Calculated properties

| Formula | Space group | Case | Method | Remark | Surface energy [J/m2] |
|---|---|---|---|---|---|
| Gd8Al7SiO24 | P-1 | (20-3) surface | DFT (r2SCAN) | - | 1.47 |
| ordered Mg$_{0.25}$Zn$_{0.75}$O | Pmn2$_1$ | (120) surface | DFT (r2SCAN) | - | 1.24 |
| MnSn(BO$_3$)$_2$ | R-3 | (10-14) surface | r2SCAN+U | - | 0.97 |
| Ag$_3$SF | R3 | (01-12) surface | DFT (r2SCAN) | - | 0.24 |
| Mg$_5$NbRh$_6$ | P-3m1 | (10-12) surface | DFT (r2SCAN) | - | 2.01 |
| Sr$_4$Te$_3$ | R-3m | (0001) surface | r2SCAN+rVV10 | - | 0.54 |
| KSrNb$_2$O$_6$ | P4/mmm | (101) surface | r2SCAN+rVV10 | - | 1.56 |
| ThRu2B2 | Fddd | (101) surface | DFT-PBEsol | - | 2.23 |
| Zn$_2$Sn$_2$SbP$_3$ | C2 | (110) surface | DFT (r2SCAN) | may be polar | 0.70 |
| KPt2S3 | R-3m | (0001) surface | r2SCAN+rVV10 | - | 0.29 |
| SrPtSi | P2$_1$3 | (110) surface | DFT (r2SCAN) | - | 1.10 |
| Lu$_3$Pd$_4$ | R-3 | (4-3-11) surface | r2SCAN+rVV10 | - | 1.59 |
| CdZnGe$_2$P$_4$ | I-4 | (103) surface | r2SCAN+rVV10 | may be polar | 0.99 |
| CdAlSbTe | R3m | (01-15) surface | r2SCAN+rVV10 | may be polar | 0.68 |
| Ba2Nb2O7 | C2/m | (111) surface | DFT (r2SCAN) | perhaps lowered by a distortion | 0.53 |
| MgNb2O6 | Pbcn | (010) surface | r2SCAN+rVV10 | - | 1.25 |